Calculated properties

Ag2InAsSe4 (Aem2) was studied in HSE06, where its hole effective mass (harmonic mean over directions) equals 1.273 m_e. Within r2SCAN, Mg7ZnSeTe7 (Pmm2) is found to have a hole effective mass (harmonic mean over directions) of 0.498 m_e, a polycrystalline shear modulus in the Voigt-Reuss-Hill approximation of 15.09 GPa, a VRH-averaged elastic modulus E of 40.19 GPa, an energy relative to the composition-weighted average of Mg8SeTe7 and Zn8SeTe7 in their Pmm2 forms of 6.541 meV per atom, a VRH Poisson's ratio of 0.332 and a longitudinal wave velocity of the polycrystalline aggregate of 3.919 km/s. K2Cd2STeSe (Cm) was studied in r2SCAN (remark: doubtful), where its hole effective mass (harmonic mean over directions) equals 0.571 m_e. Rh2BiPS2 (P21) was studied in WC, where its hole effective mass (harmonic mean over directions) equals 0.463 m_e and its median optical excitation energy equals 2.431 eV.